ordered Sb₂S₁.₅Te₁.₅ [Immm] / PET-OMat-S (machine-learned potential) / E_f: 0.10 eV atom⁻¹
MgZnO2 [R-3m] / PBE / E_f: -1.94 eV atom⁻¹
PbHgSSe [R3m] / WC / E_f: -0.33 eV atom⁻¹
GaP [P-6m2] / MS2 / E_f: 0.15 eV atom⁻¹ [experiment: GaP (cubic, F-43m): formation enthalpy -102.5 kJ/mol, or -0.5312 eV/atom (298 K)]
Ni3In2PBr [R3m] / LDA / E_f: -0.32 eV atom⁻¹
MnFePtNi₉ intermetallic [Amm2] / PBE (remark: doubtful: it includes the strain energy of another functional's geometry) / E_f: -0.06 eV atom⁻¹
TiPtNi₂Si₄ (titanium platinum nickel silicide) [Pm] / LDA / E_f: -0.51 eV atom⁻¹
Nb₂TaN₃ (niobium tantalum nitride) [P6̄m2] / PET-OMat-S (machine-learned potential) / E_f: -1.16 eV atom⁻¹
Hf8C3N3 [Cm], Cm order with 50% unlike pairs / SevenNet-0 (machine-learned potential) / E_f: -1.21 eV atom⁻¹
CuWSe4 [P-1] / r2SCAN / E_f: -0.15 eV atom⁻¹
BaZn₂P₂ (barium zinc phosphide) [P3̄m1] / PBEsol / E_f: -0.67 eV atom⁻¹
SnGeRhVS₆, two-dimensional (2D) nanosheet / r2SCAN (remark: doubtful: it includes the strain energy of another functional's geometry) / E_f: -0.51 eV atom⁻¹
Mn2CoPdSb2 [R3m] / PET-OMat-S (machine-learned potential) / E_f: -0.18 eV atom⁻¹
ordered Pt₃Li₃ZnSn₀.₅Ge₀.₅ [Fmm2] / PET-OMat-S (machine-learned potential) / E_f: -0.50 eV atom⁻¹
CsCu₂F₃ (cesium copper fluoride) [Cmcm] / revTPSS (remark: doubtful: it includes the strain energy of another functional's geometry) / E_f: -1.42 eV atom⁻¹
Li₂CdGe (lithium cadmium germanide) [Fm3̄m] / PBEsol / E_f: -0.27 eV atom⁻¹